DFT results

Q: What does DFT-r2SCAN give for NbW2Mo5 (I4/mmm) (remark: metallic, and in good metals electrons carry most of the heat)?
A: The electron thermal conductivity ke at 300 K (WF law) is 160 W/m-K, the bulk-to-shear modulus ratio is 2.17, the longitudinal wave velocity is 6.00 km s⁻¹, the transverse sound velocity is 3.20 km s⁻¹, the average sound velocity is 3.58 km s⁻¹, the θD is 423 K and the theoretical minimum κL is 1.1 W/m-K.

Task: estimate the DFT-r2SCAN result for tetragonal MgZrAg (P4/nmm, tetragonal) (remark: metallic, and in good metals electrons carry most of the heat).
Answer: electron thermal conductivity ke at 300 K (WF law) 71 W/m-K, bulk-to-shear modulus ratio 1.75, longitudinal wave velocity 4.63 km s⁻¹, transverse sound velocity 2.64 km s⁻¹, average sound velocity 2.93 km s⁻¹, θD 319 K and theoretical minimum κL 0.74 W/m-K

Q: What does DFT-r2SCAN give for hexagonal Cu2ZrGa (P6_3/mmc, hexagonal) (remark: metallic, and in good metals electrons carry most of the heat)?
A: The electron thermal conductivity ke at 300 K (WF law) is 20 W/m-K, the bulk-to-shear modulus ratio is 2.18, the longitudinal wave velocity is 5.36 km s⁻¹, the transverse sound velocity is 2.86 km s⁻¹, the average sound velocity is 3.20 km s⁻¹, the θD is 385 K and the theoretical minimum κL is 1.0 W/m-K.

Task: estimate the DFT-r2SCAN result for AgAu2Zn (P4/mmm) (remark: metallic, and in good metals electrons carry most of the heat).
Answer: electron thermal conductivity ke at 300 K (WF law) 140 W/m-K, bulk-to-shear modulus ratio 5.44, longitudinal wave velocity 3.36 km s⁻¹, transverse sound velocity 1.29 km s⁻¹, average sound velocity 1.47 km s⁻¹, θD 171 K and theoretical minimum κL 0.51 W/m-K

Task: estimate the DFT-r2SCAN result for tetragonal ScZn2Si (P4/mmm, tetragonal) (remark: metallic, and in good metals electrons carry most of the heat).
Answer: electron thermal conductivity ke at 300 K (WF law) 74 W/m-K, bulk-to-shear modulus ratio 1.34, longitudinal wave velocity 5.98 km s⁻¹, transverse sound velocity 3.66 km s⁻¹, average sound velocity 4.04 km s⁻¹, θD 480 K and theoretical minimum κL 1.2 W/m-K

Q: What does DFT-r2SCAN give for MoRh6Sn (P4/mmm) (remark: metallic, and in good metals electrons carry most of the heat)?
A: The electron thermal conductivity ke at 300 K (WF law) is 43 W/m-K, the bulk-to-shear modulus ratio is 1.93, the longitudinal wave velocity is 5.98 km s⁻¹, the transverse sound velocity is 3.31 km s⁻¹, the average sound velocity is 3.69 km s⁻¹, the θD is 450 K and the theoretical minimum κL is 1.2 W/m-K.

Q: What does DFT-r2SCAN give for hexagonal ScTi5 (P-62m, hexagonal) (remark: metallic, and in good metals electrons carry most of the heat)?
A: The electron thermal conductivity ke at 300 K (WF law) is 12 W/m-K, the bulk-to-shear modulus ratio is 1.79, the longitudinal wave velocity is 5.94 km s⁻¹, the transverse sound velocity is 3.36 km s⁻¹, the average sound velocity is 3.74 km s⁻¹, the θD is 422 K and the theoretical minimum κL is 1.0 W/m-K.

Task: estimate the r2SCAN+rVV10 result for orthorhombic In3SbTe2 (Immm, orthorhombic) (remark: metallic, and in good metals electrons carry most of the heat).
Answer: electronic thermal conductivity at 300 K from the Wiedemann–Franz law (r2SCAN) 41 W/m-K, bulk-to-shear modulus ratio 2.02, longitudinal wave velocity 3.58 km s⁻¹, transverse sound velocity 1.96 km s⁻¹, average sound velocity 2.18 km s⁻¹, θD 212 K and theoretical minimum κL 0.44 W/m-K

Task: estimate the DFT-r2SCAN result for rhombohedral ScAl3 (R-3m, rhombohedral) (remark: metallic, and in good metals electrons carry most of the heat).
Answer: electron thermal conductivity ke at 300 K (WF law) 51 W/m-K, bulk-to-shear modulus ratio 1.33, longitudinal wave velocity 7.74 km s⁻¹, transverse sound velocity 4.74 km s⁻¹, average sound velocity 5.23 km s⁻¹, θD 604 K and theoretical minimum κL 1.4 W/m-K

Task: estimate the DFT-r2SCAN result for tetragonal MgGa3 (I4/mmm, tetragonal) (remark: metallic, and in good metals electrons carry most of the heat).
Answer: electron thermal conductivity ke at 300 K (WF law) 58 W/m-K, bulk-to-shear modulus ratio 3.48, longitudinal wave velocity 3.84 km s⁻¹, transverse sound velocity 1.75 km s⁻¹, average sound velocity 1.97 km s⁻¹, θD 225 K and theoretical minimum κL 0.60 W/m-K

Task: estimate the DFT-r2SCAN result for hexagonal Nb4GaC3 (P6_3/mmc, hexagonal) (remark: metallic, and in good metals electrons carry most of the heat).
Answer: electron thermal conductivity ke at 300 K (WF law) 21 W/m-K, bulk-to-shear modulus ratio 1.54, longitudinal wave velocity 7.49 km s⁻¹, transverse sound velocity 4.42 km s⁻¹, average sound velocity 4.89 km s⁻¹, θD 622 K and theoretical minimum κL 1.7 W/m-K

Task: estimate the DFT-r2SCAN result for tetragonal W2AlSi3 (P4mm, tetragonal) (remark: metallic, and in good metals electrons carry most of the heat).
Answer: electron thermal conductivity ke at 300 K (WF law) 30 W/m-K, bulk-to-shear modulus ratio 1.37, longitudinal wave velocity 6.67 km s⁻¹, transverse sound velocity 4.06 km s⁻¹, average sound velocity 4.48 km s⁻¹, θD 556 K and theoretical minimum κL 1.4 W/m-K

Q: What does DFT-r2SCAN give for orthorhombic Y2ZrNiCu2Al3 (Amm2, orthorhombic) (remark: metallic, and in good metals electrons carry most of the heat)?
A: The electron thermal conductivity ke at 300 K (WF law) is 13 W/m-K, the bulk-to-shear modulus ratio is 2.21, the longitudinal wave velocity is 5.43 km s⁻¹, the transverse sound velocity is 2.89 km s⁻¹, the average sound velocity is 3.22 km s⁻¹, the θD is 367 K and the theoretical minimum κL is 0.91 W/m-K.

Task: estimate the DFT-r2SCAN result for tetragonal LaGa3Al (I4mm, tetragonal) (remark: metallic, and in good metals electrons carry most of the heat).
Answer: electron thermal conductivity ke at 300 K (WF law) 27 W/m-K, bulk-to-shear modulus ratio 3.11, longitudinal wave velocity 4.14 km s⁻¹, transverse sound velocity 1.96 km s⁻¹, average sound velocity 2.21 km s⁻¹, θD 239 K and theoretical minimum κL 0.59 W/m-K

Q: What does DFT-r2SCAN give for tetragonal ThCu2Si2 (I4/mmm, tetragonal) (remark: metallic, and in good metals electrons carry most of the heat)?
A: The electron thermal conductivity ke at 300 K (WF law) is 29 W/m-K, the bulk-to-shear modulus ratio is 1.74, the longitudinal wave velocity is 5.40 km s⁻¹, the transverse sound velocity is 3.08 km s⁻¹, the average sound velocity is 3.42 km s⁻¹, the θD is 400 K and the theoretical minimum κL is 0.99 W/m-K.

Q: What does DFT-r2SCAN give for cubic Hf4BN3 (Pm-3m, cubic) (remark: metallic, and in good metals electrons carry most of the heat)?
A: The electron thermal conductivity ke at 300 K (WF law) is 35 W/m-K, the bulk-to-shear modulus ratio is 1.41, the longitudinal wave velocity is 6.10 km s⁻¹, the transverse sound velocity is 3.68 km s⁻¹, the average sound velocity is 4.07 km s⁻¹, the θD is 528 K and the theoretical minimum κL is 1.4 W/m-K.